La2SiO5(−101)–Rh(001) interface / r²SCAN+rVV10 / metal–substrate distance 1.61 Å
YVO4(100)–Tl(0001) interface / r²SCAN+rVV10 / metal–substrate distance 2.45 Å
TiO2-terminated SrTiO3(001)–Os(0001) interface / r²SCAN+rVV10 / metal–substrate distance 2.12 Å
YF3(010)–Re(0001) interface / r²SCAN+rVV10 / metal–substrate distance 2.28 Å
Sr-terminated SrHfO3(101)–V(110) interface / r²SCAN+rVV10 / metal–substrate distance 2.35 Å
baddeleyite-type HfO2(−111)–Pd(001) interface / r²SCAN+rVV10 / metal–substrate distance 1.62 Å
CaF2(111)–CuPd(110) interface / r²SCAN+rVV10 / metal–substrate distance 2.35 Å
CdF2(111)–Ni(001) interface / r²SCAN+rVV10 / metal–substrate distance 1.69 Å
ZnO(10−10)–Mo(110) interface / r²SCAN+rVV10 / metal–substrate distance 2.03 Å
baddeleyite-type ZrO2(−111)–Ni(111) interface / r²SCAN+rVV10 / metal–substrate distance 1.39 Å
corundum-type In2O3(0001)–Cu(111) interface / r²SCAN+rVV10 / metal–substrate distance 1.97 Å
BaWO4(001)–Pd(111) interface / r²SCAN+rVV10 / metal–substrate distance 2.27 Å